Simulation summary

According to MACE-MPA-0+D3(BJ) (machine-learned potential), Cu2In2SO3 (#8) (remark: doubtful: the cells may differ in a second way, such as a distortion that only some of them made, so their differences needn't come from the stated change) has a bulk modulus of 90 GPa.
At the HISS level, MgAg2SiSe4 (#82) (in the unit cell of MgAg2SiS4) shows a calculated bandgap of 3.20 eV.
According to r²SCAN, FeMo5Ge2 (P-4m2) has a net magnetic moment μ of 0.32 Bohr magnetons per atom.
According to DFT-LDA, CsFeF6 (R-3m) has a calculated bandgap of 1.32 eV.
At the r²SCAN level, SbAsP6 (#146) (remark: without LO-TO splitting) shows a highest phonon wavenumber at q = 0 (without LO–TO splitting) of 415 cm^-1.
According to r²SCAN, CdSc2O4 (#227) has a direction-averaged optical dielectric constant of 4.198, a zero-frequency electronic refractive index (directional average) of 2.049 and a birefringence Δn (n_e − n_o) of 0.000.
According to HSE12s, HfZr2N3 (#187) (in the unit cell of HfNb2N3) has a calculated bandgap of 0.00 eV.
At the PBEsol+SOC level, Cu2HgSiS4 (#121) (remark: doubtful: it includes the strain energy of another functional's geometry) shows an E_form of -0.44 eV per atom.
According to TM, TlScF6 (R-3) (+3.6% uniaxial strain along [0001]) has a calculated direct band gap of 3.940 eV.
According to vdW-DF3-opt2, MgSn3 (#221) has a mean atomic volume of 25.7 A^3/atom.
At the HSE12 level, Cs2TeF4Br2 (I4/mmm) shows a calculated bandgap of 3.68 eV.
According to r²SCAN, CuAu3Sb8 (#12) has a mean Cu–neighbor distance (6 nearest neighbors) of 2.677 Å and a mean Au–neighbor distance (6 nearest neighbors) of 2.783 Å.